First-principles data

PBEsol ΔSCF on r2SCAN+rVV10 geometries run on clean (100) surface of MgO, Si atom (bonded to 3 H and N; one of 2 alike) of intact adsorbed trisilylamine, coverage = 0.71/nm2 (remark: its lab check passed, but had no case like this; at best metastable, as a reacted form is lower) finished: core-level Si 2p3/2 binding energy (from the vacuum level of the adsorbate-free surface, calibrated to one measured line) = 105.52 eV
PBEsol run on Ir self-diffusion in the plane of the Σ9 (221)[1-10] symmetric tilt GB of fcc Ir (remark: the same calculation in r2SCAN missed its lab check) finished: migration barrier of the Ir vacancy (along [1-10]) = 1.41 eV, migration barrier of the Ir vacancy (along [11-4]) = 1.47 eV, migration barrier of the Ir self-interstitial (along [1-10]) = 1.58 eV, migration barrier of the Ir self-interstitial (along [11-4]) = 1.97 eV
RPBE on r2SCAN geometries run on ditungsten carbide (W2C) [P-31m, trigonal], Co diffusing by the vacancy mechanism, substitutional on the W site, paired with V_W finished: magnetic moment of Co (at the transition state) = 0.74 μB
TASK on r2SCAN geometries run on 3C-SiC (F-43m) with Bi on 6.25% of the Si sites (3.0×10²¹ cm⁻³), periodic array of neutral dopants, at the undoped r2SCAN lattice, no spin-orbit coupling (remark: not checked against measurements) finished: band velocity relative to the undoped band's (corrected for the array's band folding, at the Fermi surface) = 0.97, spectral weight kept by the unfolded band (at the Fermi surface) = 96 %, share of the band on Bi (at the Fermi surface) = 10 %, share of the band on the replaced atom before doping (at the Fermi surface) = 4.7 %
a mean-field microkinetic model on RPBE//rev-vdW-DF2 (worse than guessing on published processes) run on thermal ALD of Rh on Rh(111) from Rh(acac)(CO)2, then chd, doses: 10 Pa for 2 s then 100 Pa for 10 s, with 5 s purges, acac: acetylacetonate, chd: 1,3-cyclohexadiene (remark: this model missed its lab check; the model has no sink for the precursor's carbon, so any that stays limits growth; no growth of Rh, with solid C favoured; that may be false, as this functional puts deposition too far uphill) finished: net Rh growth per cycle (400 °C) = 0.0063 atoms/nm²
RPBE//rev-vdW-DF2 run on the reaction SiClCH3* → CH3* + SiCl* on Mo(110) finished: activation barrier from the adsorbed reactant = 0.49 eV
HSE06-D3(BJ)//r2SCAN+rVV10 run on hexagonal wurtzite ZnO(0001) surface hydroxylated with 5.6 bridge-bonded OH per nm², reaction OH* + MeSO3H → O3SMe* + H2O (surface group's replacement), surface cell area 1.08 nm² (remark: not checked against measurements; the polar slab has an unscreened field) finished: reaction energy (from the separated reactants to the separated products, at the best site found) = -1.94 eV
r2SCAN+rVV10 run on 4H-SiC(0001):H (one Si–H bond per topmost Si), reaction Si-H* + aniline → Si-NHPh* + H2, 0.98 nm² surface unit cell (remark: on the hexagonally stacked one of this polytype's two terraces) finished: Bader charge of the reacting Si atom at the transition state = 2.94 e, Bader charge of the reacting N atom at the transition state = -1.42 e
RPBE//rev-vdW-DF2 run on reaction Ru(acac)2(CO)2* → Ru(acac)(CO)2* + acac* on Ru(0001), acac: acetylacetonate (remark: DFT didn't follow the whole path; the reactant is unbound in this method, so this means little) finished: activation barrier from the adsorbed reactant = 0.78 eV
r2SCAN with spin–orbit coupling + Boltzmann transport with a constant mean free path run on KCu4Sb2 [R-3m, rhombohedral], r2SCAN-optimized geometry (remark: not checked against measurements) finished: transverse orbital magnetoresistance Δρ/ρ (averaged over three axes, with field times mean free path at 100 T nm) = 1.4 %, transverse orbital magnetoresistance Δρ/ρ (averaged over three axes, with field times mean free path at 1000 T nm) = 48 %, longitudinal orbital magnetoresistance Δρ/ρ (averaged over three axes, with field times mean free path at 100 T nm) = 1.1 %, longitudinal orbital magnetoresistance Δρ/ρ (averaged over three axes, with field times mean free path at 1000 T nm) = 11 %
r2SCAN+rVV10 run on acetylacetone (enol) adsorbed on α-cristobalite SiO2(101) with 4.9 Si-CH3 per nm², adsorbed without dissociation, 0.61/nm² (remark: at best metastable, as a reacted form is lower in r2SCAN+rVV10) finished: deformation energy of the surface = 0.04 eV, deformation energy of the adsorbate = 0.02 eV, interaction energy of the deformed adsorbate and surface = -0.48 eV, nonlocal dispersion term of the adsorption energy = -0.32 eV
PBE0-D3(BJ)//ωB97X-D3(BJ) run on gaseous RuF3(NH2), name: amidotrifluororuthenium (remark: not checked against measurements; a ground state's spin is unsure) finished: vertical ionization energy = 10.31 eV, adiabatic ionization energy = 9.64 eV, vertical electron affinity = 3.13 eV, adiabatic electron affinity = 3.28 eV